1. a-SiO2 slab with 4.1 surface OH per nm², reaction O-H* + Hf(NEtMe)4 → O-Hf(NEtMe)3* + HNEtMe (Hf(NEtMe)4 = tetrakis(ethylmethylamido)hafnium) at a full inhibitor layer of trimethoxy(propyl)silane (bound by Si(nPr)(OMe)3 + H* → SiC5H13O2* + CH4O; 2.8 per nm²), less one molecule per cell,, 1.45 nm² cell, gas at 10 Pa: transition-state theory on rev-vdW-DF2//r2SCAN+rVV10 (remark: not checked against measurements; crowded by its periodic images; from a constrained structure, not a true saddle; one patch of a glass that a learned potential made; the slab has a lower form; with estimated vibrations) Arrhenius activation energy of the surface reaction starting from the adsorbed state at 250 °C 0.26 eV, log10 k_fwd (k_fwd in s⁻¹, adsorbed reactant) at 250 °C 6.2
2. amorphous Al2O3 with 7.2 OH per nm², reaction O-H* + MoOF4 → O-MoOF3* + HF at a full inhibitor layer of (dimethylamino)trimethylsilane (bound by SiMe3(NMe2) + H* → SiC3H9* + C2H7N; 2.7 per nm²), 1.11 nm² cell, gas at 10 Pa: transition-state theory on rev-vdW-DF2//r2SCAN+rVV10 (remark: not checked against measurements; one patch of a glass that a learned potential made; the slab has a lower form; with estimated vibrations) Arrhenius activation energy of the surface reaction starting from the adsorbed state at 400 °C 0.90 eV, log10 k_fwd (k_fwd in s⁻¹, adsorbed reactant) at 400 °C 6.5, log10 of the back-reaction rate constant in s⁻¹ at 400 °C 9.2, Arrhenius desorption energy E_des of the gaseous product, T = 400 °C 0.18 eV, log10 k in s⁻¹ for the product desorption step at 400 °C 12.8, log10 of the probability of reaction per gas-surface collision at 400 °C -7.7
3. a-HfO2 slab with 6.7 surface OH per nm², reaction Mo(CO)6 → Mo(CO)5* + CO, 1.19 nm² cell, gas at 10 Pa: transition-state theory on r2SCAN+rVV10 (remark: this method missed its lab check on sticking probabilities; one patch of a glass that a learned potential made) Arrhenius activation energy of the surface reaction starting from the adsorbed state at 250 °C 1.05 eV, log10 A (s⁻¹), reaction from the adsorbed state, 250 °C 12.8, log10 k_fwd (k_fwd in s⁻¹, adsorbed reactant) at 250 °C 2.7, log10 of the back-reaction rate constant in s⁻¹ at 250 °C 7.0, log10 of the probability of reaction per gas-surface collision at 250 °C -8.1
4. clean Ru(0001) surface, reaction Hf(NMe2)4 → C8H23HfN4* + H* (by C-H scission; Hf(NMe2)4 = tetrakis(dimethylamido)hafnium) at a full inhibitor layer of diethyl sulfide (bound by Et2S → C2H5S* + C2H5*; 2.5 per nm²), less one molecule per cell,, 1.57 nm² cell, gas at 10 Pa: transition-state theory on rev-vdW-DF2//r2SCAN+rVV10 (remark: not checked against measurements; the inhibitors move aside, over an unknown barrier; with estimated vibrations) Arrhenius activation energy of the surface reaction starting from the adsorbed state at 250 °C 0.57 eV, log10 k_fwd (k_fwd in s⁻¹, adsorbed reactant) at 250 °C 3.1, log10 of the probability of reaction per gas-surface collision at 250 °C -7.3
5. amorphous Si3N4 with 4.3 NH2 and 4.3 NH per 100 Å² of surface, reaction PH3 → PH2* + H* (with the H going to the surface's N, opening one of the surface's Si-N bonds), 1.16 nm² cell, gas at 10 Pa: transition-state theory on rev-vdW-DF2//r2SCAN+rVV10 (remark: this method missed its lab check on sticking probabilities; an unconfirmed saddle; its edge-sharing tetrahedra may be unusually reactive; one patch of a glass that a learned potential made; the saddle may be that of another motion; the slab has a lower form; with estimated vibrations) Arrhenius activation energy of the surface reaction starting from the adsorbed state at 250 °C 1.02 eV, log10 k_fwd (k_fwd in s⁻¹, adsorbed reactant) at 250 °C 1.2, log10 of the back-reaction rate constant in s⁻¹ at 250 °C 5.6, log10(r_fwd / s⁻¹) per site at 250 °C, reverse reaction neglected -7.2
6. clean W(110) surface, reaction Mo(NtBu)2(NMe2)2 → Mo(NtBu)2(NMe2)* + NMe2* (Mo(NtBu)2(NMe2)2 = bis(tert-butylimido)bis(dimethylamido)molybdenum) at a full inhibitor layer of aniline (bound by aniline → C6H6N* + ½ H2; 2.0 per nm²), less one molecule per cell,, 1.48 nm² cell, gas at 10 Pa: transition-state theory on r2SCAN+rVV10 (remark: not checked against measurements; with estimated vibrations) Arrhenius activation energy of the surface reaction starting from the adsorbed state at 250 °C 0.50 eV, log10 A (s⁻¹), reaction from the adsorbed state, 250 °C 13.1, log10 k_fwd (k_fwd in s⁻¹, adsorbed reactant) at 250 °C 8.3, log10 of the back-reaction rate constant in s⁻¹ at 250 °C 1.7, log10 of the probability of reaction per gas-surface collision at 250 °C 0.0
7. clean Cu(111) surface, reaction SiMe3(NMe2) → C5H14NSi* + H* (by C-H scission; SiMe3(NMe2) = (dimethylamino)trimethylsilane), 0.88 nm² cell, gas at 10 Pa: transition-state theory on rev-vdW-DF2//r2SCAN+rVV10 (remark: this method missed its lab check on sticking probabilities) Arrhenius activation energy of the surface reaction starting from the adsorbed state at 250 °C 0.74 eV, log10 k_fwd (k_fwd in s⁻¹, adsorbed reactant) at 250 °C 6.0, log10 of the back-reaction rate constant in s⁻¹ at 250 °C 9.7, log10 of the probability of reaction per gas-surface collision at 250 °C -6.3